DFT results

SrRu2O6 [#162] by PBEsol, on the structure from r2SCAN, of the electrons alone, at long wavelengths → n (PBEsol) 4.387, birefringence at the GGA-PBEsol level 2.711
barium indium niobate (Ba2InNbO6) [#225] by PBEsol, on the structure from r2SCANh, of the electrons alone, at long wavelengths → n (PBEsol) 2.229, birefringence at the GGA-PBEsol level 0.000
rubidium ozonide (RbO3) [#14] by PBEsol, on the structure from r2SCAN, of the electrons alone, at long wavelengths → n (PBEsol) 1.607, birefringence at the GGA-PBEsol level 0.244
cobalt gallate (CoGa2O4) [#227] by PBEsol, on the structure from r2SCAN+U, of the electrons alone, at long wavelengths → n (PBEsol) 2.340, birefringence at the GGA-PBEsol level 0.000; vs experiment: refractive index = 2.212 (spinel, single crystal, at 300 nm, ellipsometry)
wolframite-type manganese molybdate by PBEsol, on the structure from r2SCAN+U+rVV10, of the electrons alone, at long wavelengths → n (PBEsol) 3.190, birefringence at the GGA-PBEsol level 0.615; vs experiment: MnMoO4 (C2/m): refractive index = 2.11 (mean index, strongly birefringent)
DySbTe3 [#160] by PBEsol, on the structure from r2SCAN+rVV10, of the electrons alone, at long wavelengths → n (PBEsol) 4.316, birefringence at the GGA-PBEsol level 0.794